1. Os(0001) on Mo2C(111) (ζ-Fe2N structure): r²SCAN+rVV10 ideal work of separation 4.20 J m-2, work of adhesion (lesser of the work of separation and twice the metal surface energy) 4.20 J m-2, angle of contact 81.2 degrees, equilibrium interfacial distance d0 1.76 angstrom
2. orthorhombic SrSn(001) on cubic KCl(100): r²SCAN+rVV10 (remark: this method failed a lab check: work of separation) ideal work of separation 0.293 J m-2
3. Zr(0001) deposited on K-terminated KMgF3(001): r²SCAN+rVV10 (remark: this method failed a lab check: a work of adhesion's change between two substrates) ideal work of separation 0.560 J m-2, work of adhesion (lesser of the work of separation and twice the metal surface energy) 0.564 J m-2, angle of contact 135 degrees
4. fluorite CaF2(110) on orthorhombic MgGeN2(010): r²SCAN+rVV10 ideal work of separation 1.08 J m-2, shortest film–substrate distance 1.86 angstrom, interfacial dipole shift -2.07 eV